First-principles data

In2Sb2S3Te3 (space group P2/m)
functional: r2SCAN+D3(BJ)
In-site bond length averaged over the 6 nearest neighbours: 2.829 angstrom

Sn2BiInSe2S3 (space group Cm)
functional: GGA-PBEsol
In-site bond length averaged over the 6 nearest neighbours: 2.734 angstrom